Calculated properties

rev-vdW-DF2 predicts that the reaction SiH3CH3* → CH3* + SiH3* on Ni-terminated δ-Ni2Si(100) (axes b < a < c) precovered with 2.9 CH2CHCH2 per nm² (1.05 nm² cell) (remark: the barrier may be too high, as the path starts above the reactants' lowest state; the layer rearranges into a higher form than its reference, and a lower one may exist; an earlier saddle may be higher) has a length of the breaking C-Si bond in the transition state of 3.02 angstrom, a rigid-slab imaginary frequency at the first-order saddle point, given as a positive number of 299 cm⁻¹, a net QTAIM charge on the adsorbate in the transition state of -0.14 e and a zero-point energy contribution to the forward activation barrier of 0.00 eV.

rev-vdW-DF2 gives the elementary step SiF3CH3* → CH3* + SiF3* on CoSi2(110) with mixed Co/Si termination (remark: DFT didn't follow the whole path) a length of the breaking C-Si bond in the transition state of 1.96 angstrom, a rigid-slab imaginary frequency at the first-order saddle point, given as a positive number of 108 cm⁻¹, a net QTAIM charge on the adsorbate in the transition state of -0.27 e and a zero-point energy contribution to the forward activation barrier of -0.03 eV.